Computed values

crystal & space group & theory & remark & bulk modulus B_0 [GPa] \\
\hline
orthorhombic Zn₂InNO₂ & Cmc2₁, no. 36 & PET-OMat-S (machine-learned potential) & - & 120 \\
ZrTiNSe & R3m & PBEsol & - & 172 \\
rhombohedral ordered In₀.₆Ga₀.₄As₀.₈Sb₀.₂ & R3m, no. 160 & PBEsol & - & 55 \\
Hf2Ti2Se3S5 & P1 & rVV10 & - & 38 \\
tetragonal Cu₂GaGe₃ (copper gallium germanide) & P-4m2, no. 115 & MACE-MPA-0 (machine-learned potential) & - & 66 \\
monoclinic ordered Mg₀.₂₅Zn₀.₇₅GeO₃ & C2, no. 5 & PBEsol & - & 104 \\
Sc3CoPt2 & P4/mmm & SevenNet-0 (machine-learned potential) & - & 121 \\
tetragonal Ag₂WSe₄ (silver tungsten selenide) & I-42m, no. 121 & BEEF-vdW & doubtful: it relaxed to a cell whose proportions differ from the given one's by over 8% & 11 \\
cubic Mn-Ru-Bi compound MnRu₂Bi & Fm-3m, no. 225 & PBEsol & - & 197 \\
trigonal EuInAlGe₂ (europium indium aluminum germanide) & P3m1, no. 156 & r2SCAN & - & 56 \\
trigonal Pt-Pd compound Pt₃Pd₂ & P-3m1, no. 164 & EAM (force field) & - & 263 \\
orthorhombic ordered Ta₀.₅Nb₀.₅As₀.₅P₀.₅ & Pmm2, no. 25 & SevenNet-l3i5 (machine-learned potential) & - & 186 \\
tetragonal Hf-Nb-Cu compound HfNbCu & P4/nmm, no. 129 & r2SCAN & - & 145 \\
Co4Ni2AlIn5 & I4/mmm & PET-OMat-S (machine-learned potential) & - & 124 \\
TiW2Nb3C3 & R3 & PBEsol & - & 256 \\
tetragonal Rh-Al compound RhAl₇ & P4/mmm, no. 123 & PET-OMat-S (machine-learned potential) & - & 70 \\
trigonal ordered W₁.₅Mo₁.₅AlC₂ & P-3m1, no. 164 & PBEsol & - & 243 \\
orthorhombic Sr₂ZnSbBi & Pmmn, no. 59 & PBEsol & - & 36 \\
tetragonal CaPtAgGe₂ (calcium platinum silver germanide) & I-4m2, no. 119 & PBEsol & - & 94 \\
CaAl2TiO6 & R3 & PBEsol & - & 186 \\
cubic ordered Ca₃In₀.₅Ga₀.₅O & Fm-3m, no. 225 & SOGGA11 & - & 40 \\
hexagonal CsCaScF₆ (cesium calcium scandium fluoride) & P-6, no. 174 & LDA & - & 97 \\
TiNb3S8 & R3m & rVV10 & - & 49 \\
orthorhombic Ta-Zn-Pd compound Ta₄ZnPd₅ & Cmmm, no. 65 & PBEsol & - & 205 \\
trigonal CaLaPd₂Sb₂ (calcium lanthanum palladium antimonide) & P-3m1, no. 164 & HSE06 & - & 69 \\
tetragonal Hf-Cu-Zn-Al compound HfCu₄ZnAl₂ & P4/mmm, no. 123 & MACE-MPA-0 (machine-learned potential) & - & 130 \\
Pd3PtAg4 & C222 & PET-MAD-S 1.6 (machine-learned potential) & - & 132 \\
monoclinic Pd₂P₄S₁₁O & P2, no. 3 & PBEsol & - & 22 \\
CaSb2ZrO6 & R3 & r2SCAN & doubtful & 64 \\
trigonal Li-Ag-Cu compound LiAgCu & P3m1, no. 156 & SevenNet-l3i5 (machine-learned potential) & - & 71 \\
ScAsO4 & P2/c & PBEsol & - & 181 \\
trigonal HfZrPtSe₆ (hafnium zirconium platinum selenide) & P3m1, no. 156 & rVV10 & - & 39 \\